Calculated properties

orthorhombic Ti4VN5 [Immm, orthorhombic]; PET-MAD-S 1.6 (machine-learned potential); lowest q = 0 optical phonon frequency ν_opt (minus sign if imaginary) -96.39 cm-1
TiRuNiAl [P4mm]; DFT-PBEsol; lowest q = 0 optical phonon frequency ν_opt (minus sign if imaginary) 171.8 cm-1
tetragonal Cr3MnGaAl [P4mm, tetragonal]; DFT-PBEsol; lowest q = 0 optical phonon frequency ν_opt (minus sign if imaginary) 150.6 cm-1
hexagonal Ta2VN3 [P-62m, hexagonal]; SevenNet-0 (machine-learned potential); lowest q = 0 optical phonon frequency ν_opt (minus sign if imaginary) 59.69 cm-1